* triclinic thallium silver telluride (TlAg₃Te₂) [P1̄, No. 2]: r2SCAN+rVV10 volume 26.3 A^3/atom
* tetragonal K-Ir-Bi compound KIrBi₄ [I4/mcm, No. 140]: r2SCAN volume 31.9 A^3/atom
* La2AlMoO6 [P21/c]: r2SCAN volume 12.1 A^3/atom
* orthorhombic niobium vanadium carbide (Nb₂VC₂) [Immm, No. 71]: r2SCAN volume 12.1 A^3/atom